DFT results

Calculations on the P_Si–La_Hf complex in zircon-type HfO₄Si (charge -1, spin 1/2, about C1 symmetry, nucleus: Si with 4 O at 1.62 to 1.63 Å, 3.29 Å from the atom with the most spin) with PBEsol on HSE06 geometries (remark: this charge is never the stable one) yield a N↑ − N↓ in the atom's Voronoi cell of 0.011 electrons.
Calculations on bond scission in SiH₂F₂* yielding SiHF₂* + H* on Si-terminated HfSi(210) (axes chosen so that b < c < a) with optB88-vdW//rev-vdW-DF2 (remark: the same calculation in rev-vdW-DF2 missed its lab check) yield a forward activation barrier from the adsorbed reactant of 0.30 eV and a transition-state energy relative to the gas-phase reactant of -1.00 eV.
With r2SCAN, we obtain for a Zn atom (with a share of the trapped electrons; neighbours O at 1.97, 2.02 and 2.22 Å; nearest metal Ga at 2.44 Å; 2.02 Å from the defect) at an O vacancy with one H 2.4 Å away (charge -1; as H on metal; the missing O was bonded to 3 Ga; the metals nearest to the vacant site are Ga at 1.4 Å, Zn at 2.0 Å, Ga at 2.3 Å, Zn at 3.0 Å and Ga at 3.2 Å) in amorphous In-Ga-Zn oxide (In:Ga:Zn = 1:2:1) (remark: a learned potential made the glass; metals trap two of the electrons, and in HSE06 such forms are almost never as stable as charge +1) an increase in s-electron count within the atomic sphere relative to the same atom without the defect of 0.10.
Calculations on an O atom (in C5H7CuO2; bonded to C and Cu) of the adsorbed product of the step Cu(acac)2 → Cu(acac)* + acac* on bare Al(111) (coverage 0.91 per nm²) with PBEsol ΔSCF on r2SCAN+rVV10 geometries (remark: not checked against measurements; the product may have lower forms) yield a work-function-corrected O 1s binding energy shift vs. O with 2 bonded H neighbours in H₂O vapour (Φ of the adsorbate-free surface added) of -4.18 eV.
With r2SCAN+rVV10//rev-vdW-DF2, we obtain for CH3CHI adsorbed on Ru(0001) precovered with 2.5 acac per nm² (1.59 nm² cell, acac: acetylacetonate) (remark: the same calculation in rev-vdW-DF2 missed its lab check on clean surfaces; the clean surface's cell may differ in width) an adsorption energy penalty vs. the clean surface (positive = weaker binding) of -0.68 eV.
Calculations on nitrogen vacancy near the interface of (11̄00)-oriented GaN with SiO₂ (at a depth of 0.5 Å in the GaN from interface 1, with 3 Ga + 1 Si as nearest neighbors) with HSE06 (remark: one site in one model; includes a wider rearrangement of the stack; the carrier is trapped on other atoms nearby; this method missed its lab check; includes rebonding) yield a position of the vertical -1 → 0 level above the top of the valence band of GaN of 1.26 eV, an ionic relaxation energy in charge state 0 after a vertical transition from charge state -1 of 1.73 eV and a mass-weighted displacement ΔQ between charge states 0 and -1 of 18.1 amu^½ Å.
Calculations on one impact of a neutral 25 eV Cl atom on bare Si(100), with buckled dimers (p(2×2)) (incident along the normal, on a line that passes 1.79 Å from Si at the top and 0.84 Å from Si 1.4 Å below the top, slab at 0 K) with r2SCAN molecular dynamics (remark: not checked against measurements; not converged with the k-mesh; one trajectory, not a mean) yield a relaxed vertical depth of the Cl left in or on the host, below its highest atom, negative above of -1.0 angstrom, a count of broken slab bonds among the remaining atoms after relaxation of 3 and a number of new bonds in the slab between the atoms that remain, after relaxing of 3.
With HSE06-D3(BJ)//r2SCAN+rVV10, we obtain for the etch step *Y + *OH + HCl(g) + H2O(g) → *Y-Cl + H2O(g) + H2O(g) (HCl turning OH into H2O, with H2O as the proton's relay) on hydroxylated bixbyite Y2O3(111), with 3.1 bridging OH per nm² (1.94 nm² surface cell) (remark: not checked against measurements; a barrierless path may exist; a lower path may exist; the barrier may be largely the molecule's release from another site) an Ea from the adsorbed state of 0.11 eV, a transition state energy with respect to the separated reactants of -0.97 eV, a reverse barrier from the adsorbed products of 1.89 eV and an effective barrier including desorption, defined as the largest rise from any state to a later state of 1.62 eV.
Calculations on an O atom (bonded to 3 In and 1 Zn; 1.61 Å from the defect) at interstitial H (charge -1; as a hydroxyl; nearest metals In at 2.3 Å, In at 2.5 Å, Zn at 2.5 Å, Zn at 2.6 Å and Zn at 2.7 Å) in amorphous In-Ga-Zn oxide (In:Ga:Zn = 2:1:3) with r2SCAN (remark: not checked against measurements; a learned potential made the glass; metals trap two of the electrons, and in HSE06 such forms are almost never as stable as charge +1; without the cell's charged background, about 0.2 eV higher per unit of positive charge; with the core hole its sign may differ) yield an O 1s binding energy shift in the initial-state approximation, relative to the O mean in the pristine film of 0.02 eV and an O 1s binding energy shift in the initial-state approximation, relative to the same atom without the defect of -0.14 eV.
With ωB97M-V/SMD//B3LYP-D4, we obtain for the first-formed intermediate of Si-Si bond scission in Si(SiH₃)F₂-SiH₃ (cluster model of silicon) by F⁻ in aqueous solution (2 further explicit waters, etchant at 1 mol/L, associative path; at this point: adduct) a WBI(Si–Si_leaving) of 0.92, an IAO partial charge of the central Si of 1.22 e and an intrinsic atomic orbital (IAO) charge of the departing silicon of 0.32 e.
With harmonic transition-state theory on rev-vdW-DF2, we obtain for Si₃H₈* → SiH₃SiH₂SiH₂* + H* on Co/Si-terminated CoSi(100) with 0.6 iPr-dad per nm² (1.56 nm² cell, iPr-dad: 1,4-diisopropyl-1,4-diazabutadiene) (remark: this method missed its lab check on clean surfaces' barriers; an adsorbate has partly split; an adsorbed state may be short-lived; it may split as it lands) a lg(k_fwd/s⁻¹) at 200 °C of 10.0, a lg(k_fwd/s⁻¹) at 300 °C of 10.6 and a lg(k_fwd/s⁻¹) at 400 °C of 11.0.
Calculations on the α-quartz SiO₂(0001) surface bearing 9.7 F/nm², after uptake of 2.8 HF/nm² (1.44 nm² surface cell) with r2SCAN+rVV10 (remark: a rebuilt layer, which a real surface needn't reach; from a provisional projection) yield a mean O–Si back-bond ICOHP on the unmodified surface (bonds that stay intact, surface O later lifted and bonded to 1 added H) of -9.05 eV and a mean ICOHP of unbroken O–Si backbonds after surface modification (lifted surface O bound to 1 added H) of -9.62 eV.
Calculations on the band of the N-H stretch of hydrogen-bonded NH2 bonded to Si (the lower in wavenumber of 2 such; one mode per cell) at the reacting site after the step N-Hf(NH2)(NMe2)2* + NH3 → N-Hf(NH2)2(NMe2)* + HNMe2 (earlier: Hf(NMe2)4 binds at N-H and loses NMe2 as HNMe2, then NH3 replaces the grafted group's NMe2 with NH2, releasing HNMe2) on β-Si₃N₄(0001) (NH₂: 6.0 nm⁻², NH: 6.0 nm⁻²) (cell area 1.5 nm²) with r2SCAN+rVV10 (remark: such values missed their lab check in r2SCAN+rVV10; the product may have lower forms) yield a harmonic frequency ω of 3363 cm-1 and a harmonic vibrational frequency upon H-to-D isotopic substitution of 2441 cm-1.
With PBEsol on HSE06 geometries, we obtain for Sc on Hf's site in monoclinic HfO2 [P21/c] (charge +1, spin 1, about C1 symmetry, nucleus: O with 3 Hf at 2.05 to 2.20 Å, 4.03 Å from the atom with the most spin) (remark: a lower, rearranged state exists) an a_iso(¹⁷O) of -5.30 MHz, a uniaxial hyperfine constant b of the oxygen-17 nucleus (A∥ = a + 2b) of -9.39 MHz, an oxygen-17 quadrupole coupling constant (QCC) of -2.11 MHz and a N↑ − N↓ in the atom's Voronoi cell of 0.125 electrons.
Calculations on an O atom (neighbours Zn at 1.91 Å (which has 4 O), In at 2.09 Å (5 O), In at 2.21 Å (5 O), In at 2.46 Å (5 O); 2.91 Å from the defect) at an O vacancy holding one H (charge +1; as H on metal; the missing O was bonded to 3 In and 2 Zn; nearest metals Zn at 1.9 Å, In at 2.1 Å, In at 2.5 Å, In at 2.7 Å and Zn at 2.7 Å) in amorphous indium-zinc oxide (1:2 In:Zn) with r2SCAN (remark: not checked against measurements; a learned potential made the glass; without the cell's charged background, about 0.2 eV higher per unit of positive charge; with the core hole its sign may differ) yield an O 1s binding energy shift in the initial-state approximation, relative to the O mean in the pristine film of 0.13 eV and an O 1s binding energy shift in the initial-state approximation, relative to the same atom without the defect of 0.54 eV.
Calculations on nitrogen vacancy near the interface of (0001)-oriented GaN with HfO₂ (depth 1.5 Å in GaN, interface 1 = Ga-polar (0001) GaN meeting HfO₂, 4 Ga nearest neighbours) with HSE06 (remark: one site in one model; one charge is only metastable; not converged with the cell's size; this method missed its lab check; includes rebonding) yield a mass-weighted displacement ΔQ between charge states -1 and -3 of 17.4 amu^½ Å.
With r2SCAN, we obtain for the Nᵢ–Ge_Ga complex in GaN (charge +1, C1 but nearly Cs symmetry, local vibrational mode: the 3rd highest of 4, mostly of atoms other than the defect's N) (remark: may lie within the host's longitudinal optical band) a mode kinetic energy fraction on N at 1.34 Å from the defect's N of 0.76 and a kinetic energy distribution (KED) fraction for the N atom in the defect of 0.04.
Calculations on the aqueous cleavage of the Si-O bond of Si(OSi(OH)3)(OH)2-OSi(OH)3 (a cluster model of SiO2) by water (helped by H3PO4) (3 additional explicit water molecules, 1 M etchant, associative mechanism) with r2SCAN-D4/SMD//B3LYP-D4 (remark: this method missed its lab check; in ωB97M-V/SMD it lies below a neighboring minimum, so is no barrier from that side) yield a ΔG‡(TS1) vs. separated reactants (Si–O formation, 25 °C) of 47.0 kJ mol⁻¹.
With optB88-vdW//rev-vdW-DF2, we obtain for H* on Al-terminated RuAl(100) with CH₃* preadsorbed at a coverage of 6.5 nm⁻² (surface cell area 1.07 nm²) (remark: the same calculation in rev-vdW-DF2 missed its lab check on clean surfaces) a formation energy w.r.t. H₂ gas of -0.31 eV and an adsorption energy penalty vs. the clean surface (positive = weaker binding) of -0.06 eV.
Calculations on an O atom (bonded to 4 Zn; 3.80 Å from the defect) at interstitial H (charge -1; as a hydroxyl; nearest metals Zn at 2.4 Å, Zn at 2.5 Å, Zn at 2.6 Å, Zn at 2.6 Å and Ga at 3.2 Å) in amorphous Ga-Zn oxide (Ga:Zn = 1:2) with r2SCAN (remark: not checked against measurements; a learned potential made the glass; metals trap two of the electrons, and in HSE06 such forms are almost never as stable as charge +1; includes a lasting rearrangement of the glass; without the cell's charged background, about 0.2 eV higher per unit of positive charge; with the core hole its sign may differ) yield an O 1s binding energy shift in the initial-state approximation, relative to the O mean in the pristine film of -0.17 eV and an O 1s binding energy shift in the initial-state approximation, relative to the same atom without the defect of 0.19 eV.
With optB88-vdW//rev-vdW-DF2, we obtain for Al(CH₃)₂Cl* → Al(CH₃)Cl* + CH₃* on Al₃Ti(110) with Al termination and a CH₃ precoverage of 8.6 per nm² (surface cell area 1.4 nm²) (remark: the same calculation in rev-vdW-DF2 missed its lab check on clean surfaces' barriers; the layer has a lower arrangement that the search missed; the surface itself rearranges; the layer rearranges into a lower form than its reference; the layer is metastable; no saddle, as the path falls straight to the products; a reactant or product has no intact minimum) an Ea,app along the proposed path (gas-phase reactant as reference) of 0.90 eV.
Calculations on Be on Ga's site next to a vacancy of As in zinc-blende GaAs [F-43m] (charge -1, spin 1/2, about Cs symmetry, nucleus: As with 4 Ga at 2.45 to 2.49 Å, 2.49 Å from the atom with the most spin) with PBEsol on HSE06 geometries (remark: this charge is never the stable one; the isotropic part lacks core polarization; in a test radical the isotropic part was over 25% off the all-electron value) yield an isotropic part of the ⁷⁵As hyperfine interaction of 118 MHz and a ⁷⁵As anisotropic HFCC (A∥ − A_iso)/2 of 14.3 MHz.
Calculations on C on Si's site with added H near the interface of SiO2 on Si0.75Ge0.25(001) strained to Si (Si₀.₇₅Ge₀.₂₅ side of interface 1, d = 3.5 Å) with TASK (remark: one site in one model; the same calculation in HSE06 missed its lab check) yield a (0/-1) charge transition level above the VBM of Si₀.₇₅Ge₀.₂₅ of 0.42 eV.
With RPBE//rev-vdW-DF2, we obtain for the decomposition of SiCl₂I* to SiClI* and Cl* on the Sc/Si-terminated (010) surface of ScSi indexed with c < a < b a forward activation barrier from the adsorbed reactant of 0.11 eV.